We ran transition-state theory on rev-vdW-DF2//r2SCAN+rVV10 on the reaction Si-H* + MoOCl4 → Si-(MoOCl4·H)* on α-cristobalite SiO₂(101) surface with 4.9 Si-H groups per nm² (1.63 nm² surface unit cell, gas-phase pressure of 10 Pa) (remark: this method missed its lab check on sticking probabilities; with estimated vibrations) and found that its log10 of the rate constant of the reaction from the adsorbed state in s⁻¹ (250 °C) is -0.2.